First-principles data

| crystal | system | theory | remark | IR intensity per cell with the field normal to the surface [km/mol] |
|---|---|---|---|---|
| hydroxylated (101) face of α-cristobalite SiO2 with 4.9 OH nm⁻² present as single silanols | band of the torsion of OH bonded to Si (mixed with the antisymmetric Ru-C stretch of C bonded to O and Ru; one mode per cell) at the reacting site after the step Ru(chd)(CO)3 → Ru(chd)(CO)2* + CO (chd = 1,3-cyclohexadiene), computational cell 1.6 nm² in area | PBEsol | not checked against measurements; the product may have lower forms | 2.2 |